Crystal	Symmetry	Functional	Density [g/cm³]	Energy above competing phases [meV/atom]	Cohesive energy [eV/atom]	States at Fermi level [per eV per atom]
AuMoNbHf	P4/nmm	r2SCAN	13.05	108	5.71	0.84